## diamond cubic Si (Fd-3m), Y on Si's site, charge -1, Y relaxed off the site, no free-carrier scattering, 1e20 defects/cm³, 300 K, relaxation-time approximation
r2SCAN + T-matrix and Boltzmann transport results
remark: this method missed its lab check on dopants that give free carriers; rough, as an atom is too loosely held to be harmonic
cut-off frequency below which phonon modes account for 50% of the lattice heat conduction: 2.9 THz
phonon mean free path at 50% cumulative thermal conductivity: 54 nm